Ag diffusing along the Ir(111)/TiN(111) CSL interface (Ti termination), domain-matched at 16:13 surface unit cells, 13.9° twist, TiN carrying strains of 0.8% and 0.8% by DFT (PBEsol) (remark: the same calculation in r2SCAN missed its lab check; an idealized interface; metastable, as the host can rebuild around the defect) => energy of the pair of substitutional Ag and a vacancy on Ir sites above the most stable state of Ag there 1.33 eV
wurtzite aluminum nitride, V_N–Ge_Al, charge -1, spin 1/2, about Cs symmetry, nucleus: Ge with 3 N at 1.98 to 2.01 Å, part of the defect, 2.86 Å from the atom with the most spin by hybrid DFT (HSE06) (remark: this charge is never the stable one) => quadrupole coupling eQVzz/h of ⁷³Ge 55.0 MHz, field-gradient asymmetry η 0.23, net spin on the atom (in its Voronoi cell) 0.095 electrons, net s spin on the atom (in its PAW sphere) -0.007 electrons, net p spin on the atom (in its PAW sphere) 0.020 electrons, net d spin on the atom (in its PAW sphere) 0.011 electrons
clean monoclinic ZrO2(-111) slab, S atom (bonded to 2 H, and to Zr of the surface; donating an H bond to O) of intact adsorbed H2S, adsorbed at an areal density of 0.75/nm² by r2SCAN ΔSCF on r2SCAN+rVV10 geometries (remark: not checked against measurements; at best metastable, as a reacted form is lower) => core-level S 2p3/2 binding-energy shift (relative to S bonded to 2 H in gaseous H2S) -1.44 eV, initial-state part of the S 2p3/2 shift (relative to S bonded to 2 H in gaseous H2S) 0.55 eV, final-state (screening) part of the S 2p3/2 shift (relative to S bonded to 2 H in gaseous H2S) -1.99 eV
monoclinic hafnium oxide, Si_Hf–Si_Hf, ground-state configuration in each charge state by DFT (r2SCAN) (remark: the supercell may bias an open shell's anisotropy; not checked against measurements) => lowest principal value of the elastic dipole (positive if it expands the crystal) (charge +1, Fermi level at the valence band top) -15.1 eV, middle principal value of the elastic dipole (positive if it expands the crystal) (charge +1, Fermi level at the valence band top) -4.3 eV, highest principal value of the elastic dipole (positive if it expands the crystal) (charge +1, Fermi level at the valence band top) 2.7 eV
α-cristobalite SiO2(101) slab bearing 4.9 single silanols (≡Si-OH) per square nanometer of surface, band of the umbrella of CH3 bonded to Si (3 modes per cell) at the reacting site before the step O-SiMe3* + SiCl4 → O-SiCl3* + SiMe3Cl (earlier: SiMe3(NMe2) binds at O-H and loses NMe2 as HNMe2), in-plane cell area of 1.6 nm² by r2SCAN+rVV10 (remark: not checked against measurements) => infrared intensity (per cell, field normal to the surface) 19 km/mol
a-GaZnO (Ga:Zn = 1:5), O atom (bonded to 1 Ga and 2 Zn; to 1 Ga and 3 Zn without the defect; 2.87 Å from the defect) at an O vacancy (charge 0; the missing O was bonded to 1 Ga and 2 Zn; nearest metals Zn at 1.6 Å, Zn at 1.6 Å, Ga at 1.6 Å, Zn at 3.2 Å and Zn at 3.4 Å) by DFT (r2SCAN) (remark: not checked against measurements; a learned potential made the glass; with the core hole its sign may differ) => initial-state O 1s binding-energy shift (relative to its element's mean in the defect-free film) 0.30 eV, initial-state O 1s binding-energy shift (relative to the same atom without the defect) 0.05 eV
wurtzite gallium nitride, Sc_Ga–F_N, charge 0, atom: Sc with 3 N at 2.04 to 2.09 Å and 1 F at 2.05 Å, part of the defect by DFT (r2SCAN) => Bader charge of Sc (ground state) 1.87 e
ZB gallium arsenide, Ag_Ga, ground-state configuration in each charge state by DD-r2SCAN => transition level above valence band (-1/-2) 0.59 eV, pressure coefficient of the transition level's height above the valence band (-1/-2) 10 meV/GPa, pressure coefficient of the transition level's depth below the conduction band (-1/-2) 104 meV/GPa [lab value: GaAs (F-43m): defect level above the valence band 0.238 eV (for Ag, acceptor, second of two levels)]